DFT results

When Rh3Ni5 (Cmmm) is calculated with BLYP, the DOS near E_F (about ±0.2 eV) is 1.763 states/eV per atom, the spin polarisation in the vicinity of the Fermi level is -23.34 % and the largest on-site spin moment is 0.623 Bohr magnetons.
When HfVCr2N2 (Amm2) (on the lattice of HfVMo2N2) is calculated with GGA-PBEsol, the DOS near E_F (about ±0.2 eV) is 0.855 states/eV per atom, the spin polarisation in the vicinity of the Fermi level is 1.55 % and the largest on-site spin moment is 1.459 Bohr magnetons.